Computed values

## HfTiAu [P4/nmm, No. 129]
optB88-vdW results
remark: doubtful: it includes the strain energy of another functional's geometry
formation enthalpy: -0.4 eV/atom